Calculated properties

Sn3Ge5Si4 [Cm, No. 8], neutral Sn on the Si site (next to 1 Ge and 3 Sn), relative to the pure elements, supercell of 36 atoms by MACE-MPA-0 (machine-learned potential) -> defect formation energy 0.21 eV